| Compound | Symmetry | Method | Result |
|---|---|---|---|
| zinc indium gallium selenide ZnInGaSe4 | I-4 | MACE-MPA-0 (machine-learned potential) | aggregate shear-wave velocity V_S 1.991 km/s; Debye temperature (elastic) 220.0 K |
| BaIn4GeSi2 | P4/mmm | SG4 | E_form -0.08 eV atom⁻¹ |